According to DD-PBE0, N on O's site in amorphous InGaZnO4 of low density (5.53 g/cm³) (remark: a learned potential made the glass; not checked against measurements, and a related check on crystals missed; the sites that gave a value needn't be typical) has a standard deviation over sites of the reaction energy of filling the O vacancy (from ½N2, charge 0 when empty and -1 when filled, Fermi level at the conduction band minimum) of 0.66 eV and a standard deviation over sites of the reaction energy of filling the O vacancy (from ½N2, charge +2 when empty and -1 when filled, Fermi level at the conduction band minimum) of 0.84 eV.